Computed values

Compound, Space group, Case, Functional, Remark, Result
Ir4Ge3Sb6Se3(02-21) surface, "R-3, #148", -, DFT (r2SCAN), on (02−21), activation barrier Ea for dissociative adsorption of H2(g) calculated with the r2SCAN functional 0 eV
CaPdAs, I41md, (112) surface, DFT (r2SCAN), "on the Pd side of (112), with the saddle 0.13 eV below the gas", activation barrier Ea for dissociative adsorption of H2(g) calculated with the r2SCAN functional 0 eV
Pd2V5Mo2N6, P3m1, (0001) surface, DFT (r2SCAN), "on the second side of (0001), next to Pd", activation barrier Ea for dissociative adsorption of H2(g) calculated with the r2SCAN functional 0.02 eV; dissociation barrier of adsorbed H2 (r2SCAN) 0.18 eV; r2SCAN saddle-point energy for H2 dissociation 0.02 eV; r2SCAN dissociative adsorption energy of H2 (adjacent fragments) -0.60 eV
LiNiCuZnSb2, P4/nmm, (001) surface, DFT (r2SCAN), "on the ZnSb side of (001), next to Sb and Zn", activation barrier Ea for dissociative adsorption of H2(g) calculated with the r2SCAN functional 1.05 eV; r2SCAN dissociative adsorption energy of H2 (adjacent fragments) 0.67 eV; r2SCAN saddle-point energy for H2 dissociation 1.05 eV